First-principles data

Bi4Ti3O12 (bismuth titanium oxide) (Cc, No. 9) / r2SCAN / theoretical density 7.96 g/cm^3 / ΔE vs. competing phases -14 meV per atom / energy of cohesion 5.30 eV atom⁻¹ [expt.: Bi4Ti3O12 (orthorhombic, Aea2): density 7.85 g/cm³]
FHOZn (Pnma, No. 62) / r2SCAN+rVV10 / theoretical density 4.59 g/cm^3 / ΔE vs. competing phases 28 meV per atom / energy of cohesion 3.76 eV atom⁻¹
H6K2O6Pd (R-3, No. 148) / r2SCAN+rVV10 / theoretical density 3.28 g/cm^3 / ΔE vs. competing phases -32 meV per atom / energy of cohesion 3.71 eV atom⁻¹ [expt.: density 3.18 g/cm³ (X-ray density, X-ray diffraction)]
K3NaMgCl6 (potassium sodium magnesium chloride) (R-3c, No. 167) / r2SCAN / theoretical density 2.17 g/cm^3 / ΔE vs. competing phases -9 meV per atom / energy of cohesion 3.41 eV atom⁻¹